r²SCAN with half a core hole gives an O atom (neighbours Zn at 1.86 Å (which has 4 O), In at 2.06 Å (6 O), In at 2.09 Å (6 O)) in amorphous InGaZnO4 generated with a cooling rate of 3 K/ps (defect-free, quenched sample 1, 1 eV broadening, energy scale calibrated to ZnO's measured peak) (remark: not checked against measurements; a learned potential made the glass) an O K-edge XAS peak cross-section (1st of 4 peaks) of 1.13 Mb, a σ_abs at O K-edge peak 2 of 4 of 0.75 Mb, a σ_peak (O K-edge XAS, peak 3 of 4) of 0.69 Mb and an O K-edge absorption cross section at the 4th of 4 peaks of 0.62 Mb. r²SCAN with half a core hole predicts that an O atom (of a hydroxyl; neighbours In at 2.21 Å (which has 6 O), In at 2.25 Å (6 O), In at 2.41 Å (7 O); H at 0.973 Å; 0.97 Å from the defect) at interstitial H (charge +1; as a hydroxyl; nearest metals In at 2.7 Å, In at 2.8 Å, In at 2.8 Å, Ga at 3.0 Å and In at 3.2 Å) in amorphous indium gallium oxide with an atomic In:Ga ratio of 3:1 (1 eV broadening, energy scale calibrated to ZnO's measured peak) (remark: not checked against measurements; a learned potential made the glass; includes a lasting rearrangement of the glass) has an O K-edge XAS peak cross-section (1st of 3 peaks) of 1.08 Mb, a σ_abs at O K-edge peak 2 of 3 of 0.92 Mb and a σ_peak (O K-edge XAS, peak 3 of 3) of 0.89 Mb.